First-principles data

According to r²SCAN, monoclinic Cu<sub>2</sub>ZnSiTeSe<sub>3</sub> (Cm) (at 600 kelvin) has a lattice thermal conductivity (a) of 2.5 W/(m K), a lattice thermal conductivity (b) of 2.4 W/(m K) and a lattice thermal conductivity (c) of 2.3 W/(m K). According to r2SCAN+U, monoclinic AlMoO<sub>3</sub> (P2<sub>1</sub>/m) (at 300 kelvin) has a lattice thermal conductivity of 29 W/(m K), an isotopically pure lattice thermal conductivity of 31 W/(m K), a lattice thermal conductivity in 100 nm grains of 14 W/(m K), a lattice thermal diffusivity of 12 mm²/s, an isochoric heat capacity of 2.45 MJ/(m³ K) and a heat capacity weighted anharmonic linewidth percent of frequency of 0.86. At the r²SCAN level, CrAsSe (P213) (at 300 K) shows a lattice thermal conductivity of 19 W/(m K), an isotopically pure lattice thermal conductivity of 20 W/(m K), a lattice thermal conductivity in 100 nm grains of 9.3 W/(m K), a lattice thermal diffusivity of 9.6 mm²/s, an isochoric heat capacity of 2.01 MJ/(m³ K) and a heat capacity weighted anharmonic linewidth percent of frequency of 0.33. At the r²SCAN level, tetragonal CuAl<sub>2</sub>O<sub>4</sub> (I4<sub>1</sub>/amd) (at 300 kelvin) shows a lattice thermal conductivity of 6.2 W/(m K), an isotopically pure lattice thermal conductivity of 6.2 W/(m K), a lattice thermal conductivity in 100 nm grains of 4.8 W/(m K), a lattice thermal diffusivity of 2.0 mm²/s, an isochoric heat capacity of 3.08 MJ/(m³ K) and a heat capacity weighted anharmonic linewidth percent of frequency of 2.6. According to r2SCAN+U, tetragonal MgNiO<sub>2</sub> (P4/mmm) (at 300 kelvin) has a lattice thermal conductivity of 44 W/(m K), an isotopically pure lattice thermal conductivity of 47 W/(m K), a lattice thermal conductivity in 100 nm grains of 19 W/(m K), a lattice thermal diffusivity of 13 mm²/s, an isochoric heat capacity of 3.48 MJ/(m³ K) and a heat capacity weighted anharmonic linewidth percent of frequency of 1.0. According to r²SCAN, KMgP (P4/nmm) (at 600 K) has a lattice thermal conductivity (a) of 2.8 W/(m K), a lattice thermal conductivity (b) of 2.8 W/(m K) and a lattice thermal conductivity (c) of 1.1 W/(m K). According to r²SCAN, orthorhombic BaSrGeO<sub>4</sub> (P2<sub>1</sub>2<sub>1</sub>2<sub>1</sub>) (at 300 kelvin) has a lattice thermal conductivity (a) of 1.2 W/(m K), a lattice thermal conductivity (b) of 1.2 W/(m K) and a lattice thermal conductivity (c) of 1.2 W/(m K). At the r2SCAN+U level, Mg2MnF6 (P-31m) (at 600 K) shows a lattice thermal conductivity of 4.0 W/(m K), an isotopically pure lattice thermal conductivity of 4.0 W/(m K), a lattice thermal conductivity in 100 nm grains of 3.5 W/(m K), a lattice thermal diffusivity of 1.2 mm²/s, an isochoric heat capacity of 3.43 MJ/(m³ K) and a heat capacity weighted anharmonic linewidth percent of frequency of 4.0. At the r2SCAN+rVV10 level, tetragonal Al<sub>2</sub>SbAs (P-4m2) (at 300 kelvin) shows a lattice thermal conductivity of 51 W/(m K), an isotopically pure lattice thermal conductivity of 52 W/(m K), a lattice thermal conductivity in 100 nm grains of 16 W/(m K), a lattice thermal diffusivity of 35 mm²/s, an isochoric heat capacity of 1.44 MJ/(m³ K) and a heat capacity weighted anharmonic linewidth percent of frequency of 0.25. According to r2SCAN+rVV10, monoclinic Cu2MgSiTe3S (Cm, #8) (T/K = 600) has a lattice thermal conductivity (a) of 2.4 W/(m K), a lattice thermal conductivity (b) of 2.1 W/(m K) and a lattice thermal conductivity (c) of 2.1 W/(m K). According to r²SCAN, rhombohedral Ba<sub>3</sub>In(BO<sub>3</sub>)<sub>3</sub> (R-3) (at 600 kelvin) has a lattice thermal conductivity of 1.5 W/(m K), an isotopically pure lattice thermal conductivity of 1.5 W/(m K), a lattice thermal conductivity in 100 nm grains of 1.3 W/(m K), a lattice thermal diffusivity of 0.56 mm²/s, an isochoric heat capacity of 2.61 MJ/(m³ K) and a heat capacity weighted anharmonic linewidth percent of frequency of 6.0. According to r²SCAN, monoclinic Na<sub>2</sub>Ba<sub>2</sub>B<sub>10</sub>O<sub>17</sub>(OH)<sub>2</sub> (C2) (at 300 kelvin) has a lattice thermal conductivity of 2.3 W/(m K), an isotopically pure lattice thermal conductivity of 2.3 W/(m K), a lattice thermal conductivity in 100 nm grains of 1.8 W/(m K), a lattice thermal diffusivity of 1.0 mm²/s, an isochoric heat capacity of 2.19 MJ/(m³ K) and a heat capacity weighted anharmonic linewidth percent of frequency of 2.6.